Calculations on the reaction Ru(EtCp)* + H2 → RuH(EtCp)* + H* (with that H on an atom that held the fragment) on methylated amorphous SiO2 (a model of SiOCH), with 2.8 Si-CH3 and 1.4 OH per nm², carrying the product of O-H* + Ru(EtCp)(dmpd) → O-Ru(EtCp)* + Hdmpd (1.45 nm² cell, gas at 10 Pa) with transition-state theory on optB88-vdW//r2SCAN+rVV10 (remark: not checked against measurements; one patch of a glass that a learned potential made; the precursor's own reaction is doubtful; the slab may have a lower form) yield an Arrhenius activation energy of the reaction from the adsorbed state at 250 °C of 0.93 eV, a log10 of the surface reaction rate constant relative to the adsorbed state, k in s⁻¹, T = 250 °C of 4.2 and a log10 of the forward turnover frequency in s⁻¹ at 250 °C, neglecting the reverse reaction of -3.3. With PBE0-D3(BJ)/SMD//B3LYP-D4, we obtain for Si–Si bond rupture on H₂O attack in aqueous medium (silicon represented by the cluster SiH₂(OH)–SiH₂OH) (associative route in pure H₂O, 3 explicit waters in addition to the reactants) (remark: this method missed its lab check; in ωB97M-V/SMD it lies below a neighboring minimum, so is no barrier from that side) a Gibbs activation energy ΔG‡ of TS1 measured from the separate reactants (2 H transfers with formation of the Si-O bond, 25 °C) of 75.2 kJ/mol. With harmonic transition-state theory on optB88-vdW//rev-vdW-DF2, we obtain for the reaction Rh(hfac)(CO)2* → Rh(hfac)(CO)* + CO* on Rh(211) (hfac: hexafluoroacetylacetonate) (remark: the same calculation in rev-vdW-DF2 missed its lab check on barriers) a log10 k_fwd (s⁻¹) at 200 °C of 10.5, a log10 k_fwd (s⁻¹) at 300 °C of 10.8, a log10 k_fwd (s⁻¹) at 400 °C of 11.0, a log₁₀(k_−1/s⁻¹), reverse step, per site with θ = 1 for each reacting adsorbate, T = 300 °C of 6.3 and a log10 of the fraction of gas-phase collisions with the surface that lead to reaction at 300 °C of 0.0. Calculations on Y on Si's site in beta-Si3N4 (space group P63/m) (charge -2, spin 1/2, about Cs symmetry, nucleus: Si with 4 N at 1.65 to 1.81 Å, 2.9 Å from the atom with the most spin, mean of 2 alike) with HSE06 (remark: this charge is never the stable one; the isotropic part lacks core polarization) yield an A_iso(²⁹Si) of -8.54 MHz and a silicon-29 dipolar hyperfine coupling constant (A∥ − A_iso)/2 of -12.1 MHz. Calculations on Ce-alloyed polar Pca2₁ HfO₂ with Ce on 9.38% of cation sites (no applied stress, one quasirandom Hf₂₉Ce₃O₆₄ supercell, single-domain homogeneous reversal by way of the T phase (P4_2/nmc)) with r2SCAN+rVV10 (remark: not checked against measurements) yield a ferroelectric switching barrier of 63.0 meV per formula unit, an energy difference between the reversed and initial states at fixed dopant positions of 3.3 meV per formula unit and a c-axis spontaneous polarization, half the polarization change on switching of 50.3 μC cm⁻². Calculations on LuNiSi₂ (space group Cmcm) (structure optimized with r2SCAN, axes chosen so that b > c > a) with r2SCAN + spin-orbit coupling + Boltzmann transport with a constant mean free path (remark: the same calculation in r2SCAN missed its lab check; a component's sign depends on the scattering that is assumed) yield an ordinary Hall coefficient for B ∥ a and ωcτ ≪ 1 at 295 K (RH < 0 for electrons) of 3.63 ×10⁻¹⁰ m³/C, a weak-field ordinary Hall coefficient at 295 K with the magnetic field along the b axis of 1.07 ×10⁻¹⁰ m³/C, a RH (ordinary, B → 0, B ∥ c, T = 295 K, negative if electron-like) of 0.651 ×10⁻¹⁰ m³/C and an ordinary RH at 295 K (low-field limit, directional average, negative if electron-like) of 1.78 ×10⁻¹⁰ m³/C. Calculations on an ordered monolayer of the phosphonic acid C12H11O3P (R-PO(OH)2 → RPO3H* + ½ H2, R = biphenyl-4-yl) on (110) face of bare tungsten (coverage 3.54 molecules nm⁻², 1 per surface cell) with optB88-vdW on rev-vdW-DF2 geometries (remark: this kind of calculation missed its lab check; such changes were mostly too negative; noisy by about 0.05 eV) yield an overlayer-induced change in work function ΔW of -2.14 eV. Calculations on an isolated pair of neutral Zn and Xe atoms (lowest electronic state found, relative to the separate atoms) with scalar-relativistic r2SCAN (remark: not checked against measurements) yield a pair interaction energy at an interatomic distance of 0.7 Å of 767.8 eV, a pair interaction energy at an interatomic distance of 0.8 Å of 466.0 eV, a pair interaction energy at an interatomic distance of 0.9 Å of 284.5 eV, a pair interaction energy at an interatomic distance of 1 Å of 177.2 eV, a pair interaction energy at an interatomic distance of 1.1 Å of 113.8 eV and a pair interaction energy at an interatomic distance of 1.2 Å of 75.27 eV.